Calculated properties

* Mn at the (21-31) twin boundary in hcp Ru, one solute atom per 0.93 nm²: DFT (r2SCAN) (remark: not checked against measurements; the host has moments that may be an artifact) surface segregation energy from a substitutional site in bulk Ru, solute at its most stable site on either fracture surface (negative if bound) -1.24 eV
* Mn at the coincidence interface of Ru(0001) with bcc Ta(110), one solute atom per 0.76 nm², matched at 6:5 surface cells, rotated by 19.5°, Ta strained by 0.2% and -1.8%: DFT (r2SCAN) (remark: not checked against measurements; an idealized interface, with no sites tried inside the Ta; the conductor would break within itself first) free-surface segregation energy of a solute from a substitutional site in bulk Ru to the Ru fracture surface (negative if bound) -0.66 eV